Li4TlBiO6 (P2/c, no. 13)
functional: DFT-r2SCAN
bulk modulus B_0: 90 GPa

Sr2Pt (Pnma, no. 62)
functional: DFT-r2SCAN
shear modulus: 11 GPa
Young's modulus (Y): 29 GPa

Ir3Zn (P63/mmc, no. 194)
functional: DFT-r2SCAN
net magnetic moment μ: 0.00 μB/atom

Heusler Co2FeGe
functional: DFT-r2SCAN
shear modulus: 102 GPa
Young's modulus (Y): 265 GPa